Simulation summary

amorphous oxide with a metal composition of In:Ga:Zn = 1:4:1, O atom (bonded to 1 In, 1 Ga and 2 Zn; 3.33 Å from the defect) at an O vacancy holding two H (charge 0; as two H on metals; the missing O was bonded to 3 Ga; nearest metals Ga at 1.8 Å, Ga at 2.0 Å, Ga at 2.4 Å, Ga at 2.8 Å and Zn at 3.2 Å); r²SCAN (remark: such values missed their lab check; a learned potential made the glass); quadrupole coupling C_Q of ¹⁷O -2.92 MHz; field-gradient asymmetry η 0.34